- CH₃C adlayer on the Si-terminated Mo₃Si (110) facet, 1.35 nm² cell: RPBE//rev-vdW-DF2 (remark: not checked against measurements) mean formation energy per adsorbate (0.7 per nm², against CH4(g) and H2(g)) 2.43 eV, mean formation energy per adsorbate (3.0 per nm², against CH4(g) and H2(g)) 2.42 eV, mean formation energy per adsorbate (4.4 per nm², against CH4(g) and H2(g)) 2.57 eV, mean formation energy per adsorbate (5.9 per nm², against CH4(g) and H2(g)) 2.67 eV, mean formation energy per adsorbate (7.4 per nm², against CH4(g) and H2(g)) 2.81 eV, mean formation energy per adsorbate (8.9 per nm², against CH4(g) and H2(g)) 3.04 eV
- an adlayer of CH3C on Si/Ti-terminated Ti5Si3(0001), 1.44 nm² cell: r²SCAN+rVV10//rev-vdW-DF2 (remark: not checked against measurements; run without spin, with rev-vdW-DF2's change with spin added; the program warned about an electronic state) mean formation energy per adsorbate (0.7 per nm², against CH4(g) and H2(g)) 0.83 eV, mean formation energy per adsorbate (2.8 per nm², against CH4(g) and H2(g)) 1.09 eV, mean formation energy per adsorbate (5.6 per nm², against CH4(g) and H2(g)) 1.52 eV, mean formation energy per adsorbate (6.9 per nm², against CH4(g) and H2(g)) 1.69 eV, mean formation energy per adsorbate (8.3 per nm², against CH4(g) and H2(g)) 1.84 eV, mean formation energy per adsorbate (9.0 per nm², against CH4(g) and H2(g)) 2.00 eV